Computed values

La6Te4SO (space group C2/m), under 2 GPa by hybrid DFT (HSE06) → DOS near EF (about ±0.4 eV) 0.434 states/eV per atom
LiCa4P3N6 (space group Im-3m) by hybrid DFT (HSE06) → DOS near EF (about ±0.4 eV) 0.226 states/eV per atom, Hill shear modulus 37.33 GPa, Young's modulus (Voigt–Reuss–Hill average) 93.85 GPa, elastic stiffness c11 114.8 GPa, elastic stiffness c12 39.26 GPa, elastic stiffness c44 37.05 GPa
AlPt intermetallic (space group Pmma) by TM → DOS near EF (about ±0.4 eV) 0.317 states/eV per atom
NbV3Au2 intermetallic (space group P-1) by r2SCAN+D3(BJ)-ATM+SOC → DOS near EF (about ±0.4 eV) 0.925 states/eV per atom